Calculated properties

When the (010) surface of CsZnInP2 in C2/m (6.2 Å film) is calculated with HSE06, the surface energy is 0.5 J/m².
We ran r²SCAN+rVV10 on triclinic K<sub>3</sub>ScH<sub>5</sub>F in P1 (remark: doubtful: the cell and its end members may not have kept one structure) and found that its energy of mixing from K3ScF6 and K3ScH6 in the C2/m structure is -2.517 meV/atom.